{"formula": "SrNi2Ge", "sg": "P63/mmc", "case": "(10-11) surface, ending in Ni over Ni and Sr", "xc": "DFT-r2SCAN", "work function [eV]": 3.48}
{"formula": "ordered Hg0.5Cd0.5Te(100) surface", "sg": "P-4m2", "case": "terminated by HgTe over CdTe and, on the other side, terminated by CdTe over HgTe", "xc": "r2SCAN+rVV10", "mean surface energy [J/m²]": 0.31, "mean tensile surface stress averaged over directions [N/m]": 0.3}
{"formula": "ScRh2Al", "sg": "Fm-3m", "case": "(100) surface, ending in half a plane of Rh over ScAl", "xc": "DFT-r2SCAN", "outer atoms move out from slab middle (Rh) [Å]": -0.26}
{"formula": "bixbyite Y2O3", "case": "point defect Ba_Y, site 8a at 0 0 0", "xc": "r2SCAN with HSE06 band edges", "remark": "further charges may be stable", "zero phonon line (electron capture at charge 0) [eV]": 4.51, "relaxation energy (electron capture at charge 0) [eV]": 1.18, "mean phonon energy (electron capture at charge 0) [meV]": 52, "lower bound on the Huang Rhys factor (electron capture at charge 0)": 22.8, "classical barrier to nonradiative capture (electron capture at charge 0) [eV]": 2.36, "emission peak if radiative (electron capture at charge 0) [eV]": 3.33}
{"formula": "LaCuHf2N4", "sg": "Cmcm", "case": "Cu vacancy, in equilibrium with the phases into which the crystal would decompose", "xc": "r2SCAN with HSE06 band edges", "formation energy with Fermi level in mid gap [eV]": 0.24}
{"formula": "AgCu2TaS4(100) surface", "sg": "P-42m", "case": "terminated by half a plane of Cu over 2 S", "xc": "DFT-r2SCAN", "empty surface states below conduction bottom [eV]": 0.36, "tensile surface stress averaged over directions [N/m]": 0.0}
{"formula": "BaNb8O14(110) surface", "sg": "Pbam", "case": "terminated by Ba2O2 over Nb, from the bulk band edges", "xc": "DFT-r2SCAN", "ionization energy [eV]": 2.87}
{"formula": "2H-MoS2", "sg": "P6_3/mmc", "case": "point defect F_S", "xc": "r2SCAN+rVV10 with HSE06 band edges", "transition level above valence band (+1/0) [eV]": 0.73, "transition level below conduction band (+1/0) [eV]": 0.74, "transition level above valence band (0/-1) [eV]": 1.36, "transition level below conduction band (0/-1) [eV]": 0.11}